Calculated properties

Task: estimate the HSE06 hybrid DFT result for neutral Zn_Te (site 1 of 2) in BeTe2Zn in Pmc21 (32-atom cell).
Answer: mean radial shift ⟨Δr⟩ of the defect's first neighbours (negative if inward) 0.088 angstrom and largest displacement of a host atom 0.377 angstrom

Task: estimate the r2SCAN meta-GGA result for a neutral Ru vacancy (14-fold site) in Ru3GeSi2 in P4/mmm (24-atom cell).
Answer: mean radial shift ⟨Δr⟩ of the defect's first neighbours (negative if inward) -0.025 angstrom and largest displacement of a host atom 0.056 angstrom

Task: estimate the r2SCAN meta-GGA result for neutral Zn_Ga in Ca2Ga2SrZn2 in R-3m (28-atom cell).
Answer: mean radial shift ⟨Δr⟩ of the defect's first neighbours (negative if inward) 0.011 angstrom and largest displacement of a host atom 0.079 angstrom

Q: What does r2SCAN meta-GGA give for a neutral Ru-on-Mg antisite (10-fold site) in Mg3Y4Ru2 in P2/m (36-atom cell)?
A: The mean radial shift ⟨Δr⟩ of the defect's first neighbours (negative if inward) is -0.143 angstrom and the largest displacement of a host atom is 0.305 angstrom.

Task: estimate the r2SCAN meta-GGA result for neutral Vac_Mo in HfMoNiTi in F-43m (32-atom cell).
Answer: mean radial shift ⟨Δr⟩ of the defect's first neighbours (negative if inward) -0.065 angstrom and largest displacement of a host atom 0.181 angstrom

Q: What does r2SCAN meta-GGA give for neutral Cu_Au in AgAuCu4Sn2 in Amm2 (32-atom cell)?
A: The mean radial shift ⟨Δr⟩ of the defect's first neighbours (negative if inward) is -0.078 angstrom and the largest displacement of a host atom is 0.131 angstrom.

Q: What does r2SCAN meta-GGA give for neutral Vac_Sc in Ir9Sc2Zr in P4/mmm (24-atom cell)?
A: The mean radial shift ⟨Δr⟩ of the defect's first neighbours (negative if inward) is -0.102 angstrom and the largest displacement of a host atom is 0.166 angstrom.

Task: estimate the r2SCAN meta-GGA result for a neutral Cu-on-Au antisite (site 1 of 7) in Au13Cu3 in Amm2 (32-atom cell).
Answer: mean radial shift ⟨Δr⟩ of the defect's first neighbours (negative if inward) -0.060 angstrom and largest displacement of a host atom 0.191 angstrom

Q: What does r2SCAN meta-GGA give for neutral Vac_Co in Co3Mo2Ru3 in P-6m2 (24-atom cell)?
A: The mean radial shift ⟨Δr⟩ of the defect's first neighbours (negative if inward) is 0.005 angstrom and the largest displacement of a host atom is 0.089 angstrom.

Q: What does rVV10 give for neutral Se_Pt (site 2 of 3) in Pt3Se8V in P2/m (24-atom cell)?
A: The mean radial shift ⟨Δr⟩ of the defect's first neighbours (negative if inward) is 0.142 angstrom and the largest displacement of a host atom is 0.199 angstrom.

Q: What does r2SCAN meta-GGA give for a neutral Ca-on-Al antisite (next to 5 Al, 2 Ca and 5 Ni) in CaNi5Al7 in Imm2 (26-atom cell)?
A: The mean radial shift ⟨Δr⟩ of the defect's first neighbours (negative if inward) is 0.103 angstrom and the largest displacement of a host atom is 0.179 angstrom.

Task: estimate the r2SCAN meta-GGA result for neutral Vac_Se in HgLi2Se4Si in I-42m (32-atom cell).
Answer: mean radial shift ⟨Δr⟩ of the defect's first neighbours (negative if inward) -0.015 angstrom and largest displacement of a host atom 0.592 angstrom